LDA gives In3Ga2Sb5 (space group R3m) a heat of formation of -0.10 eV per atom.

PBE gives Ti2Ta2Si3Ge (space group Pmm2) a heat of formation of -0.37 eV per atom.

PBEsol predicts that GeTiCSn (space group P3m1, #156) has a heat of formation of 0.48 eV per atom.

r2SCAN gives Pb2GeSiO8 (space group Cmm2, #35) a heat of formation of -1.53 eV per atom.

PBE predicts that TiSiO4 (space group Cmmm, #65) has a heat of formation of -2.73 eV per atom.

LDA gives a two-dimensional crystal of MnPSe3 a heat of formation of -0.12 eV per atom.

MACE-MPA-0 (machine-learned potential) gives La7Ir3 (space group P63mc, #186) a heat of formation of -0.59 eV per atom.

PBE gives Au2In (space group P63/mmc) a heat of formation of -0.10 eV per atom.

MACE-MPA-0 (machine-learned potential) gives ZrMoCS (space group P-6m2, #187) a heat of formation of -0.79 eV per atom.

r2SCAN predicts that Na2TaNbO6 (space group R3, #146) (remark: doubtful: it includes the strain energy of another functional's geometry) has a heat of formation of -2.79 eV per atom.

r2SCAN+D3(BJ) predicts that In2Al2SbPAs2 (space group P1, #1) (ordering with P1 symmetry, 56% of pairs unlike) (remark: doubtful: it includes the strain energy of another functional's geometry) has a heat of formation of -0.39 eV per atom.

revPBE predicts that AlBNAs (space group Pmm2, #25) (remark: doubtful: it includes the strain energy of another functional's geometry) has a heat of formation of -0.13 eV per atom.